Calculated properties

Q: What does rVV10 give for Bi$_3$SbSe$_2$Te$_4$ (space group #160) (-0.75% uniaxial strain along [1-100])?
A: The lowest optical phonon at the zone centre (negative if imaginary) is 18.49 cm⁻¹.

Q: What does SCAN give for CaRu2As2 (space group I4/mmm)?
A: The calculated band gap is 0.0 eV.

Q: What does HSE06 give for Hf$_3$InTi$_2$ (space group #65) (at 1.5 GPa)?
A: The volume is 20 Å³/atom.

Q: What does BLYP give for Mg2CoSn (space group P63/mmc) (+2% uniaxial strain along [11-20])?
A: The density of states within about 0.2 eV of the Fermi level is 0.585 states/eV per atom.

Q: What does r2SCAN give for Co$_2$Ga$_3$Mn (space group #123) (-1.2% biaxial strain in the (110) plane)?
A: The lattice constant a is 2.783 Å, the lattice constant c is 9.406 Å, the density is 8.708 g/cm³, the mean distance to the nearest neighbour is 2.471 Å, the shortest distance from Mn to its first shell of neighbours is 2.625 Å and the longest distance from Mn to its first shell of neighbours is 2.783 Å.

Q: What does rVV10 give for Pb2TiS3Se3 (space group P3m1)?
A: The formation energy is -0.4 eV/atom.

Task: estimate the SevenNet-0 (machine-learned potential) result for NO$_3$Tl (space group #160).
Answer: lowest optical phonon at the zone centre (negative if imaginary) 65.02 cm⁻¹

Q: What does r2SCAN give for AsF$_5$Fr$_2$O (space group #107)?
A: The volume is 22 Å³/atom.